Calculated properties

With r2SCAN ΔSCF, we obtain for Zr_Al-Zn_Al in alpha-Al2O3 (charge 0, atom: Zn with 6 O at 1.91 to 2.30 Å, part of the defect) (remark: such values missed their lab check, which had only other elements) a core-level Zn 2p binding-energy shift (relative to Zn on Al's site at charge -1) of 0.71 eV, an initial-state part of the Zn 2p shift (relative to Zn on Al's site at charge -1) of 0.84 eV and a final-state (screening) part of the Zn 2p shift (relative to Zn on Al's site at charge -1) of -0.13 eV.
With LAK on r2SCAN geometries, we obtain for an O atom (bonded to 2 In and 2 Zn; 3.27 Å from the defect) at an O vacancy holding one H (charge -1; as H on metal; the missing O was bonded to 4 Zn; nearest metals Zn at 1.7 Å, Zn at 1.8 Å, Zn at 1.9 Å, Zn at 2.1 Å and Zn at 3.2 Å) in amorphous In-Zn oxide (In:Zn = 1:5) (remark: such values missed their lab check; a learned potential made the glass; it may ionize in a larger cell; metals trap two of the electrons, and in HSE06 such forms are almost never as stable as charge +1; the sign means little, as η is near 1) a quadrupole coupling C_Q of ¹⁷O of 2.44 MHz.
Calculations on the Cl-decorated V_O near the interface between the (001) face of monoclinic HfO2 and amorphous SiO2 (d = 0.7 Å from interface 1 into m-HfO2) with HISS (remark: one site in one model; the defect moves or rebonds away from this site; not checked against measurements) yield a passivation reaction energy (negative if exothermic) exchanging atoms with Cl2 molecules (Fermi level at mid-gap of monoclinic HfO2) of -0.60 eV and a passivation reaction energy (negative if exothermic) from HCl, releasing 1/2 H2 (Fermi level at mid-gap of monoclinic HfO2) of 0.42 eV.
Calculations on a C atom (in C3H9Si; bonded to 3 H and Si; C-Si 1.87 Å) of the adsorbed product of the step SiMe3(NMe2) → SiMe3* + NMe2* on pristine rutile TiO2(110) (surface coverage 0.87 nm⁻²) with HSE06 ΔSCF on r2SCAN+rVV10 geometries (remark: not checked against measurements; the product may have lower forms) yield a core-level C 1s binding-energy shift (relative to C bonded to 3 H and Si in gaseous SiMe3(NMe2)) of 0.15 eV.